Computed values

PBE predicts that Rh3Pb2S2 (R-3m) has a density ρ of 9.55 g/cc, an energy relative to competing phases of -56 meV per atom, a cohesive energy of the solid of 4.54 eV per atom and an electronic DOS g(E_F) of 0.51 per eV per atom. In experiments on it, the density is 9.74 g/cm³ (rhodplumsite, calculated from cell, X-ray).
r2SCAN gives tetragonal CdLa₂BaO₅ (I4/mcm, No. 140) a density ρ of 6.83 g/cc, an energy relative to competing phases of 52 meV per atom and a cohesive energy of the solid of 5.70 eV per atom.
r2SCAN+rVV10 gives tetragonal CdI₂O₆ (I4̄, No. 82) a density ρ of 5.56 g/cc and a cohesive energy of the solid of 2.94 eV per atom. In experiments on CdI2O6 (phase not stated), the density is 6.43 g/cm³ (298 K).
r2SCAN+rVV10 gives triclinic Sn₄Sc₈O₁₁F₁₀ (P1, No. 1) a density ρ of 4.81 g/cc, an energy relative to competing phases of 57 meV per atom and a cohesive energy of the solid of 6.11 eV per atom.
PBE predicts that orthorhombic PbBa (Cmcm, No. 63) has a density ρ of 6.73 g/cc, a cohesive energy of the solid of 3.02 eV per atom and an electronic DOS g(E_F) of 0.39 per eV per atom.
r2SCAN+rVV10 gives cubic PtLa (Pm3̄m, No. 221) a density ρ of 11.56 g/cc, an energy relative to competing phases of 122 meV per atom, a cohesive energy of the solid of 6.29 eV per atom and an electronic DOS g(E_F) of 0.69 per eV per atom.
r2SCAN gives tetragonal TlPd₂Tm₃Dy₂ (I4̄2m, No. 121) a density ρ of 10.38 g/cc, an energy relative to competing phases of 19 meV per atom and an electronic DOS g(E_F) of 0.91 per eV per atom.
r2SCAN predicts that monoclinic Cu₂NiBa₃ (C2/m, No. 12) has a density ρ of 4.73 g/cc and a cohesive energy of the solid of 3.10 eV per atom.
r2SCAN+rVV10 predicts that B19 PtTi has a density ρ of 13.21 g/cc, an energy relative to competing phases of 6 meV per atom, a cohesive energy of the solid of 6.51 eV per atom and an electronic DOS g(E_F) of 0.85 per eV per atom.
r2SCAN predicts that Zr2Pt2GaSb (Pmc21) has a density ρ of 11.26 g/cc, an energy relative to competing phases of 201 meV per atom, a cohesive energy of the solid of 5.63 eV per atom and an electronic DOS g(E_F) of 0.56 per eV per atom.
r2SCAN predicts that cubic GaNi₂Lu (Fm3̄m, No. 225) has a density ρ of 10.38 g/cc, an energy relative to competing phases of 117 meV per atom, a cohesive energy of the solid of 4.58 eV per atom and an electronic DOS g(E_F) of 0.58 per eV per atom.
r2SCAN gives tetragonal InNi₆Sb (P4/mmm, No. 123) a density ρ of 9.73 g/cc, an energy relative to competing phases of 28 meV per atom, a cohesive energy of the solid of 4.20 eV per atom and an electronic DOS g(E_F) of 0.55 per eV per atom.
PBE predicts that orthorhombic Sr₄RbGe₅ (Cmcm, No. 63) has a density ρ of 4.30 g/cc, an energy relative to competing phases of 24 meV per atom, a cohesive energy of the solid of 3.10 eV per atom and an electronic DOS g(E_F) of 0.35 per eV per atom.
r2SCAN+rVV10 gives orthorhombic K₂C₂ (Immm, No. 71) a density ρ of 1.65 g/cc and a cohesive energy of the solid of 4.17 eV per atom. Experiment gives K2C2 (I41/acd) a density of 1.62 g/cm³ (X-ray).
PBE gives NaCl-type ZrS a density ρ of 5.73 g/cc, an energy relative to competing phases of 270 meV per atom, a cohesive energy of the solid of 6.02 eV per atom and an electronic DOS g(E_F) of 0.69 per eV per atom.
vdW-DF-cx gives hexagonal InGaO3 (P63/mmc) a density ρ of 6.64 g/cc and an energy relative to competing phases of -4 meV per atom.
r2SCAN predicts that tetragonal Cu₅CaSb (P4/nmm, No. 129) has a density ρ of 7.02 g/cc, a cohesive energy of the solid of 3.68 eV per atom and an electronic DOS g(E_F) of 0.202 per eV per atom.
r2SCAN predicts that 6H-perovskite MgBa₃Sb₂O₉ has a density ρ of 6.36 g/cc, an energy relative to competing phases of -65 meV per atom and a cohesive energy of the solid of 5.10 eV per atom.
r2SCAN+rVV10 predicts that rhombohedral Y₂S₃ (R3̄c, No. 167) has a density ρ of 3.62 g/cc, an energy relative to competing phases of 31 meV per atom and a cohesive energy of the solid of 5.98 eV per atom. Measurements on Y2S3 (P21/m) find a cohesive energy of 5.91 eV per atom (heats of formation). Measurements on Y2S3 (monoclinic, P21/m) find a density of 3.87 g/cm³ (theoretical density).
r2SCAN predicts that MnP-type PtGe has a density ρ of 13.54 g/cc, an energy relative to competing phases of -32 meV per atom, a cohesive energy of the solid of 5.25 eV per atom and an electronic DOS g(E_F) of 0.24 per eV per atom.
r2SCAN predicts that hexagonal AlScCO (P6₃mc, No. 186) has a density ρ of 3.58 g/cc, an energy relative to competing phases of -36 meV per atom and a cohesive energy of the solid of 6.45 eV per atom.
r2SCAN+rVV10 predicts that LiSc2Ru (Fm-3m) has a density ρ of 4.79 g/cc, an energy relative to competing phases of 41 meV per atom, a cohesive energy of the solid of 4.51 eV per atom and an electronic DOS g(E_F) of 0.70 per eV per atom.
r2SCAN predicts that tetragonal Cu₂NbSi₂ (I4/mmm, No. 139) has a density ρ of 6.78 g/cc, an energy relative to competing phases of 200 meV per atom, a cohesive energy of the solid of 4.88 eV per atom and an electronic DOS g(E_F) of 0.41 per eV per atom.
r2SCAN gives rhombohedral BiNaS₂ (R3̄m, No. 166) a density ρ of 5.14 g/cc, an energy relative to competing phases of -95 meV per atom and a cohesive energy of the solid of 3.20 eV per atom.